## aluminum yttrium oxide (AlYO3) [P3m1, #156]
PW91 results
energy of formation: -3.1 eV per atom
experimental value: AlYO3 (perovskite, Pnma): formation enthalpy = -1813.4 kJ/mol (298 K)

## NbCo6Ge4Si2 [P-6m2, #187]
DFT (PBEsol) results
energy of formation: -0.4 eV per atom

## HfTi3N4 [Pm-3m]
DFT (PBEsol) results
energy of formation: -1.9 eV per atom

## Al3As2Sb [P3m1, #156]
DFT-LDA results
energy of formation: -0.3 eV per atom